{"compound": "Sn2GeSeTe2", "space_group": "No. 156", "method": "PBEsol", "C13 [GPa]": 29.26, "C33 [GPa]": 53.81, "C44 [GPa]": 41.01, "Hill-averaged Poisson ratio": 0.227}
{"compound": "Y2SSe2", "space_group": "No. 187", "method": "PBE", "C13 [GPa]": 12.10, "C33 [GPa]": 137.4, "C44 [GPa]": 9.42, "Hill-averaged Poisson ratio": 0.375, "longitudinal sound velocity vl (polycrystalline) [km/s]": 4.337, "transverse sound velocity vt of the polycrystalline aggregate [km/s]": 1.940}